Calculated properties

With rev-vdW-DF2, we obtain for the band of the Si-O stretch of OH bonded to Si (mixed with the bend of OH bonded to Si; motion of the slab's own bonds; 5 modes per cell) at the reacting site before the step O-H* + RuCp2 → O-Ru(C5H5)* + CpH on α-cristobalite SiO2(101) slab bearing 4.9 single silanols (≡Si-OH) per square nanometer of surface (cell area 1.6 nm²) (remark: not checked against measurements) a surface-normal component of the infrared intensity per cell of 320 km/mol.